First-principles data

At the r2SCAN+rVV10 level, the etch step *Ga + *AsH2 + HCl(g) → *Ga-Cl + AsH3(g) (HCl turning AsH2 into AsH3; once the site has reacted with 2 HCl) on clean (110) facet of GaAs (1.35 nm² slab model) (remark: charges from the smooth valence density) shows an AIM atomic charge of the reacting As at the TS geometry of 0.15 e, an AIM atomic charge of the reacting Cl at the TS geometry of -0.48 e and an AIM atomic charge of the reacting H at the TS geometry of 0.20 e. At the rev-vdW-DF2//r2SCAN+rVV10 level, the ligand transfer F* + SiBr4 → Br* + SiFBr3, which hands Br to a top Zr atom (originally bonded to 6 F) on ZrF4(100) in the β phase (A = 1.54 nm² per surface cell) (remark: not checked against measurements; the product has a lower form) shows a ΔE (separated reactants → separated products) of 0.16 eV and an energy change on desorption of the gaseous product of 0.54 eV. At the RPBE//r2SCAN+rVV10 level, the reaction AsH2* → AsH* + H* (decomposition of an adsorbed fragment; the group's H moves to a surface Sb atom that is three or more bonds from its site, and its As atom bonds to a surface Ga atom that is two bonds from its site) at two bonded surface atoms (Ga-AsH2 and Sb-H) on otherwise uncovered (110) surface of GaSb (lateral cell area of 1.58 nm²) (remark: r2SCAN+rVV10 missed its lab check on barriers; the surface rearranged as it relaxed) shows an E_a of 1.54 eV and a reverse barrier of 0.23 eV. According to HSE06 ΔSCF on r2SCAN+rVV10 geometries, a C atom (bonded to 3 H and O) of intact adsorbed MeOH on non-passivated (11-20) surface of 4H-SiC (areal coverage of 0.93 per square nanometer) (remark: at best metastable, as a reacted form is lower; less sure, as electrons probably drifted into a level that the hole pulls down) has a BE(C 1s) relative to E_vac of the surface prior to adsorption (single-line experimental calibration) of 292.24 eV and a binding energy offset of the carbon 1s photoemission peak from the substrate's own peak of 4.35 eV. At the harmonic transition-state theory on RPBE//rev-vdW-DF2 level, the decomposition of chemisorbed or physisorbed CH3NH2 to surface-bound CH2NH2 and H on Si/Ti-terminated Ti5Si3(0001) (remark: the program warned about an electronic state) shows a log10 of the forward rate coefficient in s⁻¹ at 200 °C of 5.1, a log10 of the forward rate coefficient in s⁻¹ at 300 °C of 6.4, a log10 of the forward rate coefficient in s⁻¹ at 400 °C of 7.3, a log10 of the reverse rate coefficient in s⁻¹ per surface site at 300 °C, for unit coverages of the reacting species of -4.7 and a log10 γ at 300 °C, γ = reaction probability per gas-surface collision of -3.3. According to ωB97M-V without VV10//ωB97X-D3(BJ), gaseous P(SiMe3)Cl2 (name: dichloro(trimethylsilyl)phosphine) (remark: not checked against measurements) has a static isotropic electronic polarizability α_iso of 17.6 Å3. At the HSE06 on r2SCAN geometries level, Cu-doped ZnSe (F-43m, 6.25% of Zn sites substituted, 1.4×10²¹ cm⁻³) (neutral dopants in a periodic supercell, undoped r2SCAN lattice parameters, without SOC) (remark: not checked against measurements; one dopant per cell can't show mixed charge states) shows a free-hole count per dopant of 1. At the rev-vdW-DF2 level, solid Bi(C15H39N4Si3) (C15H39N4Si3 has SMILES C[Si](C)(C)[N-]CCN(CC[N-][Si](C)(C)C)CC[N-][Si](C)(C)C) (crystalline molecular solid, R-3 symmetry, primitive-cell Z = 2) (remark: this method missed its lab check on differences between like compounds; probably too high, as the crystal has no thermal expansion or disorder) shows a subl. entropy (298 K, 1 bar) of 268 J/(mol K). At the PBEsol ΔSCF on r2SCAN geometries level, an O atom (bonded to 2 Hf at 2.15 to 2.17 Å and 3 Ti at 2.15 to 2.42 Å; 3.1 Å from the defect's centre; 1.4 Å outside the electrode's outer plane) at interstitial N (1.4 Å outside the electrode's outer plane) in a stack of (001)-oriented monoclinic HfO2 between two (111)-oriented TiN electrodes (remark: atoms' shifts narrowly missed their lab check; one small model of the interface; the oxide's binding energies are probably too high) shows an O 1s BE (vs. E_F, calibrated to one measured line) of 531.82 eV. According to r2SCAN, a Si dangling bond (backed by two O and one Ge) near the interface of SiO2 on Ge(001) (1.1 Å into the amorphous SiO2 from interface 2, total charge 0, reaction: Si• + HCl → Si-Cl + H) (remark: one path at one site in one model; the products have a lower arrangement; only H's modes are counted, with one too many at the saddle; not checked against measurements) has a zero-point energy of the transition state minus that of the reactant state, with hydrogen of 0.032 eV, a ZPE(TS) − ZPE(initial state), D isotope of 0.023 eV, a change in reverse barrier height due to zero-point energy, H case of 0.061 eV, a ZPVE correction to the reverse reaction barrier with D of 0.043 eV, a zero-point vibrational energy (ZPVE) correction to the energy of reaction, with H of -0.028 eV and a ZPE correction to ΔE_rxn with D in place of H of -0.020 eV. At the r2SCAN level, a beryllium substitutional on aluminum in Mo3Al [No. 223] shows a Bader charge on Be of 0.71 e, a local magnetic moment on Be of 0 μ_B, a V_rel of -4.5 Å3 and a shortest beryllium-molybdenum distance of 2.72 Å. At the HSE06 on r2SCAN geometries level, an O atom (bonded to 3 In; 3.57 Å from the defect) at interstitial H (charge -1; as H on metal; nearest metals In at 1.8 Å, In at 2.8 Å, Zn at 2.9 Å, Ga at 3.2 Å and In at 3.2 Å) in amorphous multicomponent oxide with In, Ga and Zn cations in a mole ratio of 10:1:1 (remark: such values missed their lab check; a learned potential made the glass; usually not the lowest form at this charge; includes a lasting rearrangement of the glass; the sign means little, as η is near 1) shows a ¹⁷O quadrupole coupling C_Q (eQV_zz/h) of 5.03 MHz.